r2SCAN+rVV10 run on zinc-blende-type GaN alloyed with Be and Ge at cation fractions of 8.33% and 8.33%, respectively, stress-free, one quasi-random Ga40Be4Ge4N48 cell finished: effective coordination number of Ga = 4.0, mean bond length of Ga = 1.940 Å, effective coordination number of Ge = 4.0, mean bond length of Ge = 1.874 Å, effective coordination number of Be = 3.9, mean bond length of Be = 1.807 Å
r2SCAN+rVV10 run on (Mg, W) co-doped layered hexagonal GaN with 12.5% Mg and 4.17% W on the cation sites, layers held flat, stress-free, one quasi-random Ga40Mg6W2N48 cell finished: effective coordination number of Ga = 3.7, mean bond length of Ga = 1.956 Å, effective coordination number of Mg = 4.1, mean bond length of Mg = 2.074 Å, effective coordination number of W = 4.0, mean bond length of W = 1.908 Å
r2SCAN+rVV10 run on zinc-blende-type GaN alloyed with Sr and Ti at cation fractions of 25% and 25%, respectively, stress-free, one quasi-random Ga24Sr12Ti12N48 cell finished: effective coordination number of Ga = 3.8, mean bond length of Ga = 1.966 Å, effective coordination number of Ti = 3.8, mean bond length of Ti = 1.929 Å, effective coordination number of Sr = 4.0, mean bond length of Sr = 2.429 Å